Calculated properties

formula & space group & case & method & remark & result \\
\hline
Ru(CO)₂(NH₃)(g) dissociating to Ru(CO)₂(g) and NH₃(g) & - & - & ωB97M-V//ωB97X-D3(BJ) & not checked against measurements & bond dissociation energy at 0 K 1.36 eV \\
gas-phase reaction AlCl(OH)2 → Al(OH)2 + Cl & - & - & a collision-limit estimate on PBE0-D3(BJ) & not checked against measurements & log10 of an upper bound on the high-pressure rate constant in s⁻¹ (200 °C) -36.8; log10 of an upper bound on the high-pressure rate constant in s⁻¹ (300 °C) -27.5; log10 of an upper bound on the high-pressure rate constant in s⁻¹ (400 °C) -21.0 \\
HfO₂(001) in the monoclinic phase, hydroxylated with 7.6 bridge-site OH per nm² & - & etch step *Hf + *OH + HF(g) → *Hf-F + H2O(g) (HF turning OH into H2O), cell area 1.06 nm² & transition-state theory on RPBE//r2SCAN+rVV10 & not checked against measurements; the barrier may be largely the molecule's release from another site; the products lie above the transition state & log10 of the rate of crossing the barrier in s⁻¹ (from the gas at 1 Torr, per free site, 600 °C) 1.6; log10 of the rate constant of crossing the barrier in s⁻¹ (from the adsorbed state, 25 °C) 7.8; log10 of the rate constant of crossing the barrier in s⁻¹ (from the adsorbed state, 250 °C) 9.9 \\
low-density non-crystalline InGaZnO₄ (mass density 5.53 g/cm³) & - & O atom (bonded to 2 In, 1 Ga and 1 Zn; 3.11 Å from the defect) at an O vacancy (charge +2; the missing O was bonded to 2 In and 2 Zn; nearest metals In at 2.0 Å, Zn at 2.5 Å, In at 2.6 Å, Zn at 3.1 Å and Zn at 3.3 Å) & r2SCAN & not checked against measurements; a learned potential made the glass; includes a lasting rearrangement of the glass; without the cell's charged background, about 0.2 eV higher per unit of positive charge; with the core hole its sign may differ & initial-state O 1s binding-energy shift (relative to its element's mean in the defect-free film) 0.13 eV; initial-state O 1s binding-energy shift (relative to the same atom without the defect) -0.32 eV \\
unsupported (100) nanosheet comprising 7 cationic layers of m-ZrO₂ (P21/c) & - & clean slab & r2SCAN+rVV10 & not checked against measurements & surface energy (mean of both faces) 2.18 J/m²; energy relative to the bulk monoclinic (P21/c) phase 537.9 meV per cation; magnitude of the difference between its faces' vacuum levels 0.28 eV \\
symmetric Σ5 [001] tilt grain boundary on the (310) plane of CsCl-type RuAl containing Zn in place of Ru & - & 1.18 solute atoms/nm² & PBEsol & not checked against measurements & segregation energy from the same sort of site in bulk RuAl (negative if bound) (most stable site) -0.59 eV \\
the gas-phase reaction Ru(CH2CHCH2)2(cod) → Ru(CH2CHCH2)2 + cod & - & cod: 1,5-cyclooctadiene & RPBE//PBE0-D3(BJ) & not checked against measurements; a ground state's spin is unsure & reaction enthalpy at 298 K 122.1 kJ/mol \\
bare (111)-oriented iridium surface & - & surface Ir atom (bonded to 9 Ir, and to O of the adsorbate; 0.1 Å above the adsorbate-free surface's top heavy atom) beside intact adsorbed acetone, at a coverage of 0.98/nm² & PBEsol ΔSCF on r2SCAN+rVV10 geometries & - & core-level Ir 4f7/2 binding energy (from the Fermi level, calibrated to one measured line) 60.70 eV; core-level Ir 4f7/2 binding-energy shift (relative to the substrate's own line) -0.10 eV \\
Ce-doped polar orthorhombic HfO₂ (Pca2₁) with Ce on 3.12% of cation sites & - & stress-free, single Hf₃₁CeO₆₄ special quasirandom structure, lowest-barrier path found without constraints for polarization reversal in 32 formula units & r2SCAN & not checked against measurements & switching barrier 65.5 meV per formula unit \\
amorphous multicomponent oxide with In, Ga and Zn cations in a mole ratio of 5:1:6 & - & O atom (of a hydroxyl; neighbours Zn at 1.99 Å (which has 4 O), Zn at 2.08 Å (4 O), In at 2.35 Å (6 O); H at 0.971 Å; 0.97 Å from the defect) at interstitial H (charge -1; as a hydroxyl; nearest metals Zn at 2.4 Å, Zn at 2.5 Å, In at 2.7 Å, Zn at 2.9 Å and Zn at 3.3 Å) & LAK on r2SCAN geometries & such values missed their lab check; a learned potential made the glass; it may ionize in a larger cell; metals trap two of the electrons, and in HSE06 such forms are almost never as stable as charge +1 & quadrupole coupling C_Q of ¹⁷O -6.54 MHz; field-gradient asymmetry η 0.09 \\
stack of pseudomorphic Ge on Si0.25Ge0.75(001) & - & at interface 2 & TASK & the same calculation in HSE06 missed its lab check & valence band offset (VBM of Ge less that of Si0.25Ge0.75) 0.22 eV \\
Al-substituting Cu at the [001] symmetric tilt Σ5 (310) grain boundary in CsCl-type RhAl & - & X_Al substitutional at the GB, distance to GB plane 1.9 Å, one X atom per 0.84 nm² & r2SCAN & not checked against measurements & segregation energy from a substitutional site in bulk RhAl (negative if bound) 0.45 eV \\
model SiOCH: methylated a-SiO₂, 2.8 Si-CH₃ nm⁻², 1.4 OH nm⁻² & - & reaction O-H* + Hf(NMe2)4 → O-Hf(NMe2)3* + HNMe2 (Hf(NMe2)4 = tetrakis(dimethylamido)hafnium) at a full inhibitor layer of bis(dimethylamino)dimethylsilane (bound by SiMe2(NMe2)2 + H* → SiC4H12N* + C2H7N; 0.7 per nm²), A = 1.45 nm², P = 10 Pa & transition-state theory on r2SCAN+rVV10 & not checked against measurements; one patch of a glass that a learned potential made; the slab may have a lower form; with estimated vibrations & Arrhenius activation energy of desorption of the gaseous product (250 °C) 0.68 eV; log10 of the prefactor of desorption of the gaseous product in s⁻¹ (250 °C) 17.7; log10 of the rate constant of desorption of the gaseous product in s⁻¹ (250 °C) 11.2 \\
OH⁻-induced splitting of the Si–N bond of the water-solvated silicon nitride cluster Si(NH₂)₃-NH₂ & - & explicit solvation by 3 further H2O, 1 mol dm⁻³ etchant, by an associative mechanism & r2SCAN-D4/SMD//B3LYP-D4 & this method missed its lab check & Gibbs energy of the reactant complex relative to the separated reactants (25 °C) 25.1 kJ/mol; Gibbs energy of the first transition state relative to the separated reactants (Si-O forms, 25 °C) 66.9 kJ/mol; Gibbs energy of the first intermediate relative to the separated reactants (adduct, 25 °C) 38.9 kJ/mol; Gibbs energy of the second transition state relative to the separated reactants (H transfer, 25 °C) 34.6 kJ/mol; Gibbs energy of the second intermediate relative to the separated reactants (adduct, 25 °C) 22.2 kJ/mol; Gibbs energy of the product complex relative to the separated reactants (25 °C) -42.6 kJ/mol \\
gas-phase ion-pair formation e⁻ + GaMe(OSiMe3) → Ga(OSiMe3)⁺ + CH3⁻ + e⁻ & - & - & PBE0-D3(BJ)//ωB97X-D3(BJ) & not checked against measurements & thermochemical threshold energy at 0 K 9.58 eV \\
Lu₃Ru₂Ge₃ & Cmcm, No. 63 & relaxed using the r2SCAN functional, a the shortest axis and c the longest & LAK & - & ballistic conductance per area (across the (001) plane) 0.158 ×10¹⁵ S/m²; ballistic conductance per area (across the (100) plane) 0.314 ×10¹⁵ S/m²; ballistic conductance per area (across the (010) plane) 0.199 ×10¹⁵ S/m²; ballistic conductance per area (across the (110) plane) 0.298 ×10¹⁵ S/m²; ballistic conductance per area (across the (101) plane) 0.304 ×10¹⁵ S/m²; ballistic conductance per area (across the (011) plane) 0.186 ×10¹⁵ S/m² \\
metathesis reaction RhCl(PF₃)₂ + AlI₃ → RhI(PF₃)₂ + AlClI₂ in the gas phase & - & - & collision theory for hard spheres 5 Å across & not checked against measurements; no saddle was found, and the real rate may be far lower; the pair may be trapped as a complex & log10 of an upper bound on the rate constant in cm³ molecule⁻¹ s⁻¹ (100 °C, high-pressure limit) -9.8; log10 of an upper bound on the rate constant in cm³ molecule⁻¹ s⁻¹ (200 °C, high-pressure limit) -9.7; log10 of an upper bound on the rate constant in cm³ molecule⁻¹ s⁻¹ (300 °C, high-pressure limit) -9.7; log10 of an upper bound on the rate constant in cm³ molecule⁻¹ s⁻¹ (400 °C, high-pressure limit) -9.7 \\
H-transfer step from adsorbed CH₃CH₂O to the Mo(110) surface, CH₃CH₂O* → CH₃CHO* + H* & - & - & r2SCAN+rVV10//rev-vdW-DF2 & not checked against measurements & reaction energy (each species adsorbed separately) -0.21 eV \\
Al(CH₃CH(CH₃)O)I2 adsorbed on Al-terminated Al₃Ti(110) & - & - & optB88-vdW//rev-vdW-DF2 & the same calculation in rev-vdW-DF2 missed its lab check on binding energies & harmonic free energy of adsorption at 10 Pa (200 °C) -1.47 eV; harmonic free energy of adsorption at 10 Pa (300 °C) -1.17 eV; harmonic free energy of adsorption at 10 Pa (400 °C) -0.88 eV \\
Ru (0001), bare & - & reaction Ta(NMe2)5 → C10H29N5Ta* + H* (by C-H scission; Ta(NMe2)5 = pentakis(dimethylamido)tantalum) at a full inhibitor layer of aniline (bound by aniline → C6H6N* + ½ H2; 1.9 per nm²), A = 1.57 nm², P = 10 Pa & transition-state theory on rev-vdW-DF2//r2SCAN+rVV10 & not checked against measurements; with estimated vibrations & Arrhenius activation energy of the reaction from the adsorbed state (250 °C) 0.53 eV; log10 of the rate constant of the reaction from the adsorbed state in s⁻¹ (250 °C) 4.4; log10 of the reaction probability per collision (250 °C) -7.5 \\
reaction 31/4 RhSi(s) + Rh(Me-amd)(CO)2(g) → 7/4 Rh5Si3(s) + 1/2 Si3N4(s) + SiO2(s) + 15/4 C(s) + 9/4 CH4(g) & - & Me-amd: N,N'-dimethylacetamidinate & optB88-vdW//rev-vdW-DF2 & this method missed its lab check, putting depositions too far uphill & electronic reaction energy -10.17 eV; reaction free energy with each gas at 1 bar (200 °C) -10.34 eV; reaction free energy with each gas at 1 bar (300 °C) -10.36 eV; reaction free energy with each gas at 1 bar (400 °C) -10.36 eV \\
the gas-phase reaction B(OiPr)3 + H2S → B(OiPr)2(SH) + iPrOH & - & - & transition-state theory on PBE0-D3(BJ) & not checked against measurements; the barrier from the reactants' complex may be much higher & log10 of the rate per molecule in s⁻¹ under 100 Pa of the co-reactant (200 °C) -9.2; log10 of the rate per molecule in s⁻¹ under 100 Pa of the co-reactant (300 °C) -7.2; log10 of the rate per molecule in s⁻¹ under 100 Pa of the co-reactant (400 °C) -5.8 \\
hydrolysis of the Si–C bond of Si(OSiH₃)₃-CH₃ (a low-k organosilicate cluster model) in aqueous solution & - & +3 explicit H2O, pure H2O, associative & r2SCAN-D4/SMD//B3LYP-D4 & this method missed its lab check; the change with temperature is unreliable & log10 of the Eyring rate per bond in s⁻¹ (80 °C, in pure water) -16.2; log10 of the Eyring rate per bond in s⁻¹ (160 °C, in pure water) -12.7 \\
Te adatom on free-standing monolayer 2H-MoTe₂ & - & - & r2SCAN+rVV10 & - & most stable charge with Fermi level in mid gap 0.00 e \\
the gas-phase dissociation TaCpCl4 → TaCl4 + Cp & - & - & ωB97M-V//ωB97X-D3(BJ) & not checked against measurements & bond dissociation energy at 0 K 2.87 eV \\
the reaction HCN* → CN* + H* on Al-terminated γ-TiAl(110) & - & - & rev-vdW-DF2 & - & C-H distance in the transition state (breaking bond) 1.52 Å; magnitude of the transition state's imaginary frequency (rigid slab) 874 cm-1; net Bader charge on the adsorbate in the transition state -2.45 e; zero-point correction to the forward barrier -0.14 eV \\
one tungsten atom incorporated on the tantalum sublattice of Al₃Ta at 4.0 Å below the aluminum-terminated (110) face & - & - & BEEF-vdW on rescaled rev-vdW-DF2 geometries & the same calculation in rev-vdW-DF2 missed its lab check on pure metals & substitution energy (W taken from solid W, Ta returned to solid Ta) 0.59 eV \\
c-Si & - & Al-Cr pair (Al_Si–Crᵢ), charge 0, spin 5/2, about C3v symmetry, nucleus: Al with 4 Si at 2.36 to 2.49 Å and 1 Cr at 2.51 Å, part of the defect, 2.51 Å from the atom with the most spin & r2SCAN on HSE06 geometries & - & quadrupole coupling eQVzz/h of ²⁷Al -12.0 MHz; net spin on the atom (in its Voronoi cell) 0.090 electrons \\
amorphous multicomponent oxide with In, Ga and Zn cations in a mole ratio of 1:3:2 & - & O atom (neighbours Ga at 1.85 Å (which has 4 O), Ga at 1.86 Å (4 O), In at 2.30 Å (6 O); 2.38 Å from the defect) at an O vacancy (charge 0; the missing O was bonded to 1 In and 3 Ga; nearest metals Ga at 1.4 Å, Ga at 1.5 Å, Ga at 2.4 Å, In at 2.4 Å and Ga at 3.2 Å), 1 eV broadening applied, energy calibrant: measured ZnO peak & r2SCAN with a full core hole & such values missed their lab check; a learned potential made the glass & onset of the O K-edge absorption (where the cross-section reaches 0.25 Mb) 532.35 eV; centroid of the O K-edge absorption (over 528 to 548 eV) 538.27 eV; peak energy of the O K-edge absorption (1st of 4 peaks) 533.7 eV; peak energy of the O K-edge absorption (2nd of 4 peaks) 535.8 eV; peak energy of the O K-edge absorption (3rd of 4 peaks) 538.1 eV; peak energy of the O K-edge absorption (4th of 4 peaks) 545.5 eV \\
vacant O site near the interface of amorphous Al₂O₃ on bixbyite-phase In₂O₃(001) & - & 1.1 Å into the amorphous Al2O3 from interface 2, total charge +1, reaction: H in the O vacancy → the vacancy + H on a nearby anion & r2SCAN & one path at one site in one model; an end point may not be fully relaxed; more than one step, with one saddle converged; not checked against measurements & forward barrier 1.73 eV \\
Ru adatom on free-standing 1H-MoS₂ monolayer with a Mo monovacancy & - & relaxed adsorbed position, 80 atoms per periodic cell of the sheet & HSE06+rVV10 on r2SCAN+rVV10 geometries & - & highest filled level relative to the vacuum (on the atom's side) -5.83 eV; lowest empty level relative to the vacuum (on the atom's side) -5.01 eV \\
O atom loss from the rearranged gas-phase CrOCl₄⁺ ion to give CrCl₄⁺ & - & - & ωB97M-V//ωB97X-D3(BJ) & not checked against measurements; the double hybrid and the other functionals disagree & dissociation energy at 0 K 3.02 eV \\